{"compound": "2H graphite (C)", "system": "under biaxial strain of +3% in the (0001) plane, other dimensions fixed", "method": "DFT-LDA", "total energy per atom referenced to zero strain [meV per atom]": 58.57, "mean in-plane normal stress in the tension-positive convention [GPa]": 34.27}